PET-OMAD-S+D3(BJ) (machine-learned potential) predicts that AgCdCuGeSe4 (space group I-4) has a volume of 23.2 Å^3/atom. r²SCAN gives Ba3La (space group Cmmm) a volume of 55.4 Å^3/atom. HSE06 predicts that LaNiO2 (space group P4/mmm) (remark: doubtful) has a lowest optical phonon frequency at Γ (imaginary shown as negative) of -146.4 cm-1. PBEsol predicts that HfCu3S4 (space group P-43m) (on the lattice of HfAg3S4) has a lowest optical phonon frequency at Γ (imaginary shown as negative) of -84.60 cm-1. GW (G₀W₀@r2SCAN) gives MoSTe (space group R3m) (+2% biaxial strain in the (0001) plane, other dimensions held) a calculated lowest direct bandgap of 1.630 eV. LDA gives Al2GaN4Sc (space group R3m) (+1.5% biaxial strain in the (0001) plane) a calculated lowest direct bandgap of 2.809 eV. r²SCAN gives Sc3Si2Zn4 (space group P-62m) a room-temperature resistivity of 36.3 uOhm cm. PET-OMat-S+D3(BJ) (machine-learned potential) gives AlGeTe (space group R-3m) a volume of 27.8 Å^3/atom. PBEsol gives MgSe3Zn2 (space group P3m1) (remark: without LO-TO splitting) a maximum zone-center phonon frequency (no LO-TO splitting) of 309 cm-1. HSE06 gives CoO6Sr3 (space group C2/m) (on the lattice of Ba3CoO6) (remark: doubtful) a calculated band-gap energy of 0.43 eV. PET-MAD-S 1.6 (machine-learned potential) gives As2Be2Sr (space group P-3m1) a C44 of 34.71 GPa, a Poisson's ratio (Hill) of 0.235, a speed of sound (longitudinal, polycrystalline) of 5.234 km s⁻¹, a shear sound speed (polycrystalline) of 3.081 km s⁻¹ and a θD^el of 380.1 K. r²SCAN predicts that BiO4S4Sb3 (space group Amm2) has an average distance between Sb and its 4 nearest neighbours of 2.250 Å.